wurtzite ZnO with 25% Cd on the cation sublattice ((0001) growth plane, 0% biaxial strain, disorder represented by a single quasi-random Zn36Cd12O48 supercell) was studied in PBEsol (remark: not checked against measurements; the gap is narrow, which makes responses unsure), where its longitudinal sound speed along c at open circuit equals 5.71 km/s. Within r²SCAN-D4/SMD//B3LYP-D4, the aqueous cleavage of the Si-O bond of Si(OH)-O at a corner of the cage Si4O6, whose other corners bear H (a cluster model of SiO2) by water (helped by H3PO4) (3 further explicit waters, etchant at 1 mol/L, associative path) (remark: this method missed its lab check) is found to have a Gibbs energy barrier at 25 °C (largest rise from the reactants or any minimum reached first) of 53.0 kJ/mol and a log10 of the Eyring rate per bond in s⁻¹ (25 °C, 1 mol/L of etchant) of 3.5. A surface Cu atom (bonded to O; 2.8 Å below the adsorbate-free surface's top heavy atom; one of 4 alike) beside reacted AlMe2Cl (split into CH3AlCl (on Cu and O) and CH3O (with O from the slab, with no bond to the surface)) on bare Cu2O(111) (coverage 0.81 per nm²) was studied in r²SCAN ΔSCF on r²SCAN+rVV10 geometries (remark: its lab check passed, but had no case like this; another termination may be more stable; the surface is metastable, as it has a lower form; other products may be lower; less sure for a transition metal in a compound), where its core-level Cu 2p3/2 binding-energy shift (relative to the substrate's own line) equals 0.17 eV, its initial-state part of the Cu 2p3/2 shift (relative to the substrate's own line) equals 0.15 eV and its final-state (screening) part of the Cu 2p3/2 shift (relative to the substrate's own line) equals 0.02 eV. Within HSE06, the point defect Mo_Hf in 1T-hafnium disulfide (atoms exchanged with reservoirs of the pure elements) (remark: a hybrid suits this metal reservoir poorly; not checked against measurements) is found to have a formation energy with Fermi level in mid gap of 3.68 eV, a most stable charge with Fermi level in mid gap of -1 e, a formation energy with Fermi level at valence band top (charge +1) of 3.67 eV and a formation energy with Fermi level at valence band top (charge 0) of 3.94 eV. a regular Al-O bond near the interface of amorphous Al2O3 on SnO(001) (0.4 Å into the amorphous Al2O3 from interface 1, total charge 0, reaction: Al-O + H2 → Al-H + H-O) was studied in HISS (remark: one path at one site in one model; an end point may not be fully relaxed; may include a change elsewhere in the stack; not checked against measurements), where its energy of the initial state relative to the neutral site alone and H2 in the gas equals 1.01 eV and its energy of the transition state relative to the neutral site alone and H2 in the gas equals 1.40 eV. Within one-shot HSE06 on r²SCAN+rVV10 orbitals and geometries, a vacuum-separated ZrO2 (112) slab containing 8 cation planes and constructed from the tetragonal structure (space group P42/nmc) (HCl adsorbed on both surfaces at 1 per 37 Å² each, indexed to lattice parameters 3.6, 3.6 and 5.2 Å) (remark: not checked against measurements; the bare film is only metastable; it may have no barrier to the lower form; sensitive to the arrangement of H; only metastable) is found to have a change in ionisation energy from the bare film (from the bulk band edge, mean of both faces) of 1.64 eV. Within HSE06, the S_O–S_O pair in monoclinic hafnium oxide (space group P21/c, #14) (charge +1, spin 1/2, on the O site with 3 Hf at a mean 2.08 Å and the O site with 3 Hf at a mean 2.08 Å, about C1 symmetry, nucleus: Hf with 6 O at 2.04 to 2.26 Å and 1 S at 2.60 Å, 2.6 Å from the atom with the most spin) (remark: this charge is never the stable one; the isotropic part lacks core polarization) is found to have a principal ¹⁷⁷Hf hyperfine value (smallest in size) of -6.40 MHz, a principal ¹⁷⁷Hf hyperfine value (middle in size) of -6.45 MHz and a principal ¹⁷⁷Hf hyperfine value (largest in size) of -7.35 MHz. Within r²SCAN+rVV10//rev-vdW-DF2, PtO(cod) adsorbed on Pt(111) (cod: 1,5-cyclooctadiene) (remark: the same calculation in rev-vdW-DF2 missed its lab check) is found to have a formation energy (against Pt(s), CH4(g), H2O(g) and H2(g)) of 8.26 eV. C on As's site next to interstitial H in zinc-blende AlAs (space group F-43m) (charge 0) was studied in r²SCAN, where its Bader charge of Al (mean over 3 atoms 2.2 Å from the defect's centre) equals 2.07 e, its Bader charge of Al (one atom 2.7 Å from the defect's centre) equals 1.92 e, its Bader charge of As (mean over 7 atoms 3.9 Å from the defect's centre) equals -1.98 e and its Bader charge of As (mean over 3 atoms 4.2 Å from the defect's centre) equals -1.99 e. Within rev-vdW-DF2, the reaction Ni(CH2CHCH2)2* → Ni(CH2CHCH2)* + CH2CHCH2* on Ni-terminated δ-Ni2Si(100) (axes b < a < c) precovered with 2.9 N(CH3)2 per nm² (simulation cell of 1.05 nm² in the surface plane) (remark: this method missed its lab check on clean surfaces' barriers; the layer rearranges into a higher form than its reference, and a lower one may exist; the clean surface was searched harder than the layer; DFT didn't follow the whole path; it binds differently on the clean surface) is found to have an energy of the transition state less that on the clean surface, both relative to the gas of 1.55 eV. Within rev-vdW-DF2, the reaction CH3CH(CH3)OH* → CH3CH(CH3)O* + H* on Mo(110) precovered with 1.7 C6H6 per nm² (1.75 nm² cell) (remark: this method missed its lab check on clean surfaces' barriers) is found to have an activation barrier from the adsorbed reactant of 0.17 eV. Within PBEsol ΔSCF on r²SCAN+rVV10 geometries, a surface O atom (bonded to H and 2 Zn; accepting an H bond from O; 0.1 Å above the adsorbate-free surface's top heavy atom) beside reacted iPrOH (split into C3H7O (on Zn) and H (on O)) on hydroxylated wurtzite ZnO(0001), with 5.6 bridging OH per nm² (coverage 0.92 per nm²) (remark: the slab has an unscreened polarization field; the slab's own field lowers the top's lines by roughly 0.2 eV against the substrate's; other products may be lower) is found to have a core-level O 1s binding energy (from the vacuum level of the adsorbate-free surface, calibrated to one measured line) of 534.76 eV and a core-level O 1s binding-energy shift (relative to the substrate's own line) of 1.23 eV.